DFT results

With r2SCANh, we obtain for lead at the indium position (site 3 of 3) in AlIn₆P₇ in #5 (1/12 substitution) (remark: doubtful: the moment doesn't fit the electron count, so bands are partly filled on this k-mesh) a calculated widest gap in the density of states around EF of 0.737 eV, a calculated occupied-unoccupied gap of 0.000 eV, a total spin magnetic moment of the cell of 0.750 Bohr magnetons and a highest spin moment of any atom of 0.111 Bohr magnetons.

Calculations on α-NaFeO2-type CeKS₂ with r2SCANh (remark: doubtful) yield a calculated widest gap in the density of states around EF of 1.790 eV.

With hybrid DFT (HSE06), we obtain for vanadium monoselenide (VSe) in #63 a calculated widest gap in the density of states around EF of 2.452 eV, a calculated occupied-unoccupied gap of 2.452 eV and a highest spin moment of any atom of 2.563 Bohr magnetons.

Calculations on Mg₃MnN₃ in #147 with DFT (LDA) yield a calculated widest gap in the density of states around EF of 0.459 eV and a calculated occupied-unoccupied gap of 0.459 eV.

Calculations on the neutral oxygen vacancy (site 2 of 3) in Ruddlesden-Popper Al₂Gd₂O₇Sr (supercell of 48 atoms) with DD-PBE0 yield a calculated widest gap in the density of states around EF of 3.083 eV, a calculated occupied-unoccupied gap of 2.305 eV, a total spin magnetic moment of the cell of 56 Bohr magnetons and a highest spin moment of any atom of 6.961 Bohr magnetons.

With hybrid DFT (HSE06), we obtain for Ti substituting for La in LaCN2F in Cmcm (1 in 6) a calculated widest gap in the density of states around EF of 3.113 eV, a calculated occupied-unoccupied gap of 3.113 eV, a total spin magnetic moment of the cell of 1 Bohr magnetons and a highest spin moment of any atom of 0.834 Bohr magnetons.

Calculations on Co₅Nb₄Sb₅ in #82 with hybrid DFT (HSE06) yield a calculated widest gap in the density of states around EF of 1.499 eV and a calculated occupied-unoccupied gap of 1.499 eV.

With DFT (r2SCAN), we obtain for lithium indium diphosphate (LiInP₂O₇) in #4 a calculated widest gap in the density of states around EF of 5.019 eV and a calculated occupied-unoccupied gap of 5.019 eV.